Calculated properties

Li2BeSiO4 (space group C222_1) by DFT-HSE06 → computed VBM–CBM gap 7.69 eV
Y2MgZr3N6 (space group C2/m) by DFT-HSE06 → computed VBM–CBM gap 0.00 eV
Ni2As3 (space group R-3c) by DFT-r2SCAN → computed VBM–CBM gap 0.00 eV
NiPtGe (space group P4/nmm) by DFT-HSE06 → computed VBM–CBM gap 0.00 eV
LaCuAsO (space group P4/nmm) by DFT-HSE06 → computed VBM–CBM gap 0.00 eV
NaMgHgSb (space group F-43m) by DFT-HSE06 → computed VBM–CBM gap 0.52 eV
Cs2AgPuBr6 (space group P-3m1) by DFT-HSE06 → computed VBM–CBM gap 3.30 eV
ordered SrMgGe0.5Si0.5 (space group P-6m2) by DFT-HSE06 → computed VBM–CBM gap 0.29 eV
CsFeOsO6 (space group P312) by DFT-HSE06 → computed VBM–CBM gap 1.69 eV
Ca2InGaSe5 (space group Cmc2_1) by r2SCAN+rVV10 → computed VBM–CBM gap 1.58 eV
Np(PO4)Cl (space group C2/m) by DFT-HSE06 → computed VBM–CBM gap 3.40 eV
2H-NaTaS2 by DFT-r2SCAN → computed VBM–CBM gap 0.77 eV
ScMgPtIn (space group F-43m) by DFT-HSE06 → computed VBM–CBM gap 0.00 eV
Li3CuI4 (space group I-42m) by DFT-HSE06 → computed VBM–CBM gap 4.41 eV
C16H12ClNO2S (space group Cc) by r2SCAN+rVV10 → computed VBM–CBM gap 1.42 eV
Al8SiO14 (space group Pmc2_1) by DFT-HSE06 → computed VBM–CBM gap 5.12 eV
Au2Sn (space group I4/mmm) by DFT-HSE06 → computed VBM–CBM gap 0.00 eV
Ni2MnTe6 (space group C2/m) by DFT-HSE06 → computed VBM–CBM gap 0.00 eV
Ca6GaSn2 (space group P-62m) by DFT-r2SCAN → computed VBM–CBM gap 0.00 eV
FrMgI3 (space group P63/mmc) by DFT-HSE06 → computed VBM–CBM gap 4.03 eV
NaTcMnAs2 (space group I-4m2) by DFT-r2SCAN → computed VBM–CBM gap 0.00 eV
Cr4VTe8 (space group P-3m1) by DFT-HSE06 → computed VBM–CBM gap 0.00 eV
ZnMn3Fe8O16 (space group R3m) by DFT-HSE06 → computed VBM–CBM gap 1.74 eV
ZnSnSb2 (space group P-4m2) by DFT-HSE06 → computed VBM–CBM gap 0.15 eV [observed: ZnSnSb2 (phase not stated): band gap 0.4 eV (298 K)]